First-principles data

crystal; case; functional; remark; result
hydrolytic Hf–N bond cleavage with H₃O⁺ in acidic aqueous solution (oxidised hafnium nitride surface modelled as a HfF₃-NHHf(OH)₃ cluster); 3 further explicit waters, etchant at 1 mol/L, hydrolysis; r2SCAN-D4/SMD//B3LYP-D4; "this method missed its lab check; includes the metal's uptake of water; the metal may hold too few waters; forms with a further bridge, which can be much lower, were left out"; "reactant-complex free energy at 25 °C, referenced to the free reactants -204.5 kJ/mol; G(TS) − ΣG(isolated reactants) for Hf–N bond cleavage at 25 °C -134.3 kJ/mol; ΔGPC relative to isolated reactants (T = 25 °C) -250.1 kJ/mol"
cleavage of the Si–N bond in the cluster model Si(SiH₃)₃–NHSiH₃ of silicon-rich nitride by the anion OH⁻ in water; 3 further explicit waters, etchant at 1 mol/L, associative path; ωB97M-V/C-PCM//B3LYP-D4; this method missed its lab check; "reactant-complex free energy at 25 °C, referenced to the free reactants 31.9 kJ/mol; first transition-state free energy referenced to the reactants at infinite separation (silicon–oxygen bond formation, 25 °C) 34.8 kJ/mol; Gibbs free energy of the intermediate (adduct) relative to the separated reactants at 25 °C 11.7 kJ/mol; Gibbs energy of the Si–N cleavage/H-transfer transition state TS2 at 25 °C relative to the reactants at infinite separation 60.7 kJ/mol; ΔGPC relative to isolated reactants (T = 25 °C) -25.0 kJ/mol"